Crystal	Symmetry	System	Theory	Remark	Result
N_Si close to the SiO2–Si(001) interface	-	depth 2.9 Å in Si (interface 2), site coordinated by 4 Si	HSE06	one site in one model; this method missed its lab check	defect level for the vertical transition from charge +1 to 0, measured from the silicon valence band edge 0.34 eV; Franck-Condon shift in the final state of the +1 → 0 charge transition 0.20 eV; defect level for the vertical transition from charge 0 to +1, measured from the silicon valence band edge -0.08 eV; Franck-Condon shift in the final state of the 0 → +1 charge transition 0.22 eV; mass-weighted atomic displacement on charge capture or emission, ΔQ (+1/0) 2.0 amu^½ Å
wurtzite beryllium oxide	P6_3mc	Vac_O, total spin moment of 1 μB in the +1 charge state and 0 μB in the 0 charge state	r2SCAN	such energies were too low in their lab check	vertical photoluminescence energy for electron capture at charge +1 3.43 eV; vertical absorption energy for exciting an electron from the defect at charge 0 to the conduction band 7.05 eV; vertical PL energy, valence band hole captured by the defect at q = 0 1.51 eV; Franck-Condon photoionization energy for hole release from charge +1 5.13 eV
surface reaction SiH2Cl2* → SiHCl2* + H* on nickel-terminated δ-Ni2Si(100) (axes b < a < c) precovered with 13.4 silicon atoms/nm²	-	1.05 nm² surface supercell	r²SCAN+rVV10//rev-vdW-DF2	not checked against measurements; the surface itself rearranges	surface reaction energy ΔE, each adsorbate in its own cell -1.85 eV
amorphous indium gallium zinc oxide with an atomic ratio of In:Ga:Zn = 1:4:1	-	O atom (bonded to 3 Ga; 2.80 Å from the defect) at an O vacancy holding two H (charge 0; as two H on metals; the missing O was bonded to 3 Ga and 1 Zn; nearest metals Ga at 1.7 Å, Ga at 2.0 Å, Ga at 2.4 Å, Zn at 2.7 Å and Ga at 3.5 Å)	LAK on r²SCAN geometries	such values missed their lab check; a learned potential made the glass	¹⁷O C_Q 2.96 MHz